Ge2 Pb1 Si1 [Amm2], ε_[100] = -1.6%, uniaxial | DFT-HSE06 | DOS near E_F (about ±0.2 eV): 0.045 states/eV per atom
Zr3Pt2Si4 [C2/m], +1.5% biaxial strain in the (010) plane | DFT (LDA) | DOS near E_F (about ±0.2 eV): 0.297 states/eV per atom | E_strained − E_unstrained: 5.384 meV atom⁻¹ | average in-plane stress (tensile positive): 3.403 GPa
Nb3 Ta10 [P-1] | PET-MAD-S 1.6 (machine-learned potential) | compression modulus: 128 GPa
Ba1 Pb2 Te3 [P-3m1], +1% equibiaxial strain in (0001), other strain components zero | DFT (LDA) | strong optical absorption onset E_onset at 10 μm⁻¹: 1.744 eV | reflectance (589 nm): 53.76 % | index of refraction n for 589 nm light: 5.830 | extinction coefficient at 589 nm: 1.947 | index of refraction n for 193 nm light: 1.415 | extinction coefficient at 193 nm: 1.244